Computed values

When a neutral V vacancy (site 3 of 6) in V6SiC3 (P21/m) (40-atom cell, from the pure elements) is calculated with DFT-HSE06 (remark: doubtful: it includes the strain energy of another functional's geometry), the formation energy is 2.7 eV.